DFT results

With TASK, we obtain for a (100) film of Al2BP3 (about 7 Å thick (on the ordered crystal's own axes), with As for the outermost P) a calculated smallest direct gap of 1.189 eV.
Calculations on a two-dimensional crystal of Mo2SeS3 [Pm] (2 layers) with r²SCAN+D3(BJ) yield a calculated smallest direct gap of 1.437 eV.
Calculations on a (11-20)-oriented slab of Ca2AgAuAs2 (about 9 Å thick, with Cu for the outermost Ag) with HSE06 yield a calculated smallest direct gap of 1.129 eV.
Calculations on Li3CuCl4 [R3m] with PBEsol+U yield a calculated smallest direct gap of 2.541 eV.
Calculations on the (11-20) surface of Cd2Zn3S3Se2 [R3m] (4.0 Å film) with HSE06 yield a calculated smallest direct gap of 3.300 eV.
Calculations on a (100)-oriented surface of YSc4AlN6 [C2/m] (9.5 Å film) with HISS (remark: doubtful: the cell's symmetry or starting geometry may have kept it from a lower structure) yield a calculated smallest direct gap of 2.166 eV.
With sX-LDA, we obtain for a (0001)-oriented surface of Mg3BN3 [P63/m] (8.9 Å film) a calculated smallest direct gap of 2.774 eV.
With HSEsol, we obtain for CsAuClF2 [C2/m] a calculated smallest direct gap of 2.708 eV.
With HSE06, we obtain for the (101) surface of HfGeO4 [I41/a] (4.4 Å film) a calculated smallest direct gap of 5.313 eV.
With HSE12s, we obtain for a (10-11)-oriented surface of SrMg2P2O8 [P-3] (7.8 Å film) a calculated smallest direct gap of 6.296 eV.
Calculations on a (110)-oriented surface of CdSn4Se5 [I4/mmm] (11.8 Å film) with HSE06 yield a calculated smallest direct gap of 1.213 eV.
With HSE06, we obtain for the (110) surface of NaLiZnSe2 [C2/m] (7.6 Å film) a calculated smallest direct gap of 3.220 eV.
With HSE06, we obtain for a (100)-oriented surface of BaCaZnBi2 [Cmc21] (9.5 Å film) a calculated smallest direct gap of 0.778 eV.
With r²SCAN, we obtain for Hg2Zn3S5 [Imm2] a calculated smallest direct gap of 1.038 eV.
Calculations on a (11-20)-oriented surface of BeZn4S3Te2 [R3m] (3.9 Å film) with r²SCAN yield a calculated smallest direct gap of 3.345 eV.
With HSE06, we obtain for a (010)-oriented surface of InAl2P2Sb [Imm2] (12.4 Å film) a calculated smallest direct gap of 1.074 eV.
Calculations on KLiMgO2 [C2/m] with HSE06 yield a calculated smallest direct gap of 5.168 eV.
With r²SCAN+SOC, we obtain for a (11-20)-oriented surface of CuIrS2 [R-3m] (14.3 Å film) a calculated smallest direct gap of 0.445 eV.
Calculations on a (110)-oriented surface of SrWGaO5 [C2/c] (10.3 Å film) with HISS (remark: doubtful) yield a calculated smallest direct gap of 0.305 eV.
With HSE12s, we obtain for Mg2BN2Br [C2/c] a calculated smallest direct gap of 5.213 eV.
Calculations on a two-dimensional crystal of GeAs2Te4 [R-3m] (2 layers) with HISS yield a calculated smallest direct gap of 0.814 eV and a hole mass (harmonic mean over directions) of 0.218 m_e.
With PBEsol, we obtain for a (010) film of HCdOF (about 11 Å thick (on the ordered crystal's own axes), with Cl for the outermost F) a calculated smallest direct gap of 1.996 eV.
With HSE06, we obtain for a (100)-oriented surface of AlB2PAs2 [Imm2] (8.8 Å film) a calculated smallest direct gap of 1.515 eV.
With GW (G₀W₀@r²SCAN), we obtain for Rb2Te5 [C2/m] a calculated smallest direct gap of 1.516 eV.